| compound | case | method | remark | initial-state contribution to the O 1s binding energy shift from the average over O atoms in the defect-free film [eV] | initial-state contribution to the O 1s binding energy shift, referenced to the same atom with no defect present [eV] |
|---|---|---|---|---|---|
| non-crystalline InGaZnO4 | O atom (bonded to 1 In, 1 Ga and 2 Zn; 3.99 Å from the defect) at interstitial H (charge -1; as a hydroxyl; nearest metals Ga at 2.5 Å, Ga at 2.5 Å, Ga at 2.8 Å, Ga at 2.9 Å and In at 3.0 Å) | DFT (r2SCAN) | not checked against measurements; a learned potential made the glass; metals trap two of the electrons, and in HSE06 such forms are almost never as stable as charge +1; includes a lasting rearrangement of the glass; without the cell's charged background, about 0.2 eV higher per unit of positive charge; with the core hole its sign may differ | 0.59 | 0.05 |